DFT results

Crystal  Space group  Theory  Remark  Formation energy from the elements [eV atom⁻¹]
CsRbMgH4  Cmcm  r2SCAN  -  -0.3
Ru3CuW  No. 8  r2SCAN  -  0.1
Ni2Co3Mo3  No. 25  SevenNet-l3i5 (machine-learned potential)  -  0.1
Al2SeS  No. 11  r2SCAN+D3(BJ)  -  -0.9
C16H11ISe  No. 1  rVV10  -  0.0
CdZnNaKSbP  No. 156  HSE06  doubtful: it includes the strain energy of another functional's geometry  -0.4
La4RuAg3  Pmm2  SevenNet-l3i5 (machine-learned potential)  -  -0.3
NbHfSe2Te2  No. 8  MS-PBEl  doubtful: it includes the strain energy of another functional's geometry  -0.8